DFT (r2SCAN) predicts that the (101) surface of NdPtAl3 in I4mm has a surface formation energy of 1.6 J/m².

HSE06+D3 predicts that tetragonal ZnNdSbO in #129 has a heat of formation of -1.8 eV per atom.

DFT (r2SCAN) predicts that a (110) slab of cubic InCu4Mg in #216 has a vacuum work function of 4.2 eV.

hybrid DFT (HSE06) predicts that monoclinic Mo11Hf6PdO48 in #8 has a computed band gap E_g of 2.4 eV.

a hydrogen-like model (on r²SCAN's band mass) gives the point defect Zr(Y) in monoclinic ScY5N6 in #12 (remark: a hydrogen-like estimate) a donor level below the CBM (HSE06) of 0.00 eV and a depth of the deepest CTL from the closest band edge (HSE06 hybrid functional) of 0.00 eV.

DFT (r2SCAN) predicts that tetragonal Sn2TiO6 in #136 has a ρ of 6.10 g/cm³, an energy above the lowest-energy combination of other phases of 33 meV atom⁻¹ and an E_coh of 5.46 eV per atom.

DFT (r2SCAN) gives hexagonal Ni3Ta2Ge in #194 a heat of formation of -0.4 eV per atom.

the study of a defect (r²SCAN+rVV10, along one configuration coordinate) gives the point defect Bi(Te) in trigonal Zn4MgTe5 in #156 a defect emission linewidth (FWHM) at T = 300 K of 0.33 eV and a Huang-Rhys factor of the defect of 17.0.